one H trapped in an O vacancy in amorphous InGaZnO4, EF at the CBM, chemical potentials referenced to ½O2 and ½H2 by HISS (remark: a learned potential made the glass; not checked against measurements; some of its traps are shallow in r2SCAN, and may ionise in a larger cell) => site-to-site standard deviation of the formation energy in charge state -1 0.47 eV